ωB97M-V//r²SCAN+rVV10 run on butanal adsorbed on amorphous SiO2 with 4.1 OH per nm², coverage 0.69 per nm², reacted: its O on 1 Si, 1 of its C on 1 O, inserted into a surface bond, and in the surface 1 Si-O bond opened (remark: the same calculation in r2SCAN+rVV10 missed its lab check; one small patch, and a learned potential made the glass; the surface is metastable, as it has a lower form; other products may be lower) finished: reactive chemisorption energy, gas-phase reference (negative = exothermic) = -1.58 eV
vdW-DF2 run on NH2 adsorbed on TiN(111) with a full monolayer of NH at the next N lattice sites, coverage 1.08 per nm², reacted: NH3 (with H from the surface, unbound) (remark: not checked against measurements; an idealized termination; other products may be lower) finished: reactive chemisorption energy, gas-phase reference (negative = exothermic) = -2.29 eV
r²SCAN+rVV10 run on Al(NMe2)3 adsorbed on Si(100)-(2×1), with one Cl on each dimer atom, coverage 0.85 per nm², reacted: AlC6H18N3Cl (with Cl from the surface, on Si) (remark: not checked against measurements; counts from the monomer, though the vapour can be largely dimers; other products may be lower) finished: reactive chemisorption energy, gas-phase reference (negative = exothermic) = -0.95 eV
vdW-DF2 run on CH3COOH on the clean W(110) surface, coverage 0.88 per nm², reacted: split into C2H4O (on W) and O (on W), 1 C-O bond opened (remark: the same calculation in r2SCAN+rVV10 missed its lab check; other products may be lower) finished: reactive chemisorption energy, gas-phase reference (negative = exothermic) = -1.96 eV
RPBE run on HCl(ads) on clean Ni(111), coverage 1.20 per nm², reacted: split into Cl (on Ni) and H (on Ni), 1 Cl-H bond opened (remark: the same calculation in r2SCAN+rVV10 missed its lab check; other products may be lower) finished: reactive chemisorption energy, gas-phase reference (negative = exothermic) = -1.31 eV
r²SCAN+rVV10 run on SiCl4 adsorbed on the hydroxylated bixbyite In2O3 (111) surface (3.4 bridging OH nm⁻²), coverage 0.56 per nm², reacted: split into SiCl3 (on O) and Cl (on In), 1 Si-Cl bond opened (remark: not checked against measurements; other products may be lower) finished: reactive chemisorption energy, gas-phase reference (negative = exothermic) = -2.89 eV
r²SCAN+rVV10 run on HBr adsorbed on fluorinated monoclinic HfO2(001), with 7.6 bridging F per nm², coverage 0.95 per nm², reacted: split into Br (on Hf) and H (on O), 1 Br-H bond opened (remark: not checked against measurements; one of several forms of this termination; the surface is metastable, as it has a lower form; other products may be lower) finished: reactive chemisorption energy, gas-phase reference (negative = exothermic) = -1.44 eV
rev-vdW-DF2//r²SCAN+rVV10 run on CF/fluorinated α-Al2O3(0001) (15.3 bridging F nm⁻²), coverage 0.73 per nm², reacted: CF2 (with F from the surface, on Al) (remark: not checked against measurements; other products may be lower) finished: reactive chemisorption energy, gas-phase reference (negative = exothermic) = -0.23 eV
ωB97M-V//r²SCAN+rVV10 run on HBr adsorbed on bare wurtzite-phase ZnO(10-10), coverage 0.75 per nm², reacted: split into Br (on Zn) and H (on O), 1 Br-H bond opened (remark: not checked against measurements; other products may be lower) finished: reactive chemisorption energy, gas-phase reference (negative = exothermic) = -2.49 eV
HSE06-D3//r²SCAN+rVV10 run on Zr(NEtMe)4 adsorbed on hydroxylated anatase TiO2(001), with 4.7 terminal OH per nm², coverage 0.39 per nm², reacted: ZrC12H34N4 (with H2 from the surface, on O) (remark: not checked against measurements; the real surface's reconstruction is left out; other products may be lower) finished: reactive chemisorption energy, gas-phase reference (negative = exothermic) = -3.38 eV
rev-vdW-DF2//r²SCAN+rVV10 run on butanal adsorbed on Si0.5Ge0.5(100)-(2×1), with one H on each dimer atom, coverage 0.82 per nm², reacted: C4H9O (with H from the surface, on Si) (remark: not checked against measurements; one random arrangement of the alloy; other products may be lower) finished: reactive chemisorption energy, gas-phase reference (negative = exothermic) = -1.83 eV
rev-vdW-DF2 run on HCl adsorbed on the Mo(110)(2×1)-O surface with O in threefold hollows at 1/2 ML, coverage 0.89 per nm², reacted: split into Cl (on Mo) and H (on Mo), 1 Cl-H bond opened (remark: not checked against measurements; other products may be lower) finished: reactive chemisorption energy, gas-phase reference (negative = exothermic) = -1.91 eV
vdW-DF2 run on NO adsorbed on bare Ti(0001), coverage 0.84 per nm², reacted: split into N (on Ti) and O (on Ti), 1 N-O bond opened (remark: the same calculation in r2SCAN+rVV10 missed its lab check; other products may be lower) finished: reactive chemisorption energy, gas-phase reference (negative = exothermic) = -9.80 eV
r²SCAN+rVV10 run on MoF6 adsorbed on amorphous Si3N4 with 4.3 NH2 and 4.3 NH per nm², coverage 0.86 per nm², reacted: split into MoF5 (on N) and F (on Si), 1 Mo-F bond opened (remark: not checked against measurements; one small patch, and a learned potential made the glass; the surface is metastable, as it has a lower form; other products may be lower) finished: reactive chemisorption energy, gas-phase reference (negative = exothermic) = -3.41 eV
vdW-DF2 run on atomic O adsorbed on Ru(0001), with a full layer of H in fcc hollows, coverage 0.99 per nm², reacted: OH (with H from the surface, on Ru) (remark: not checked against measurements; other products may be lower) finished: reactive chemisorption energy, gas-phase reference (negative = exothermic) = -4.73 eV
rev-vdW-DF2//r²SCAN+rVV10 run on AlMe2(OiPr) adsorbed on Ge(100)-(2×1), with one H on each dimer atom, coverage 0.78 per nm², reacted: its O on 1 Ge, its Al on 1 Ge, inserted into a surface bond, and in the surface 1 Ge-Ge bond opened (remark: not checked against measurements; counts from the monomer, though the vapour can be largely dimers; other products may be lower) finished: reactive chemisorption energy, gas-phase reference (negative = exothermic) = -0.58 eV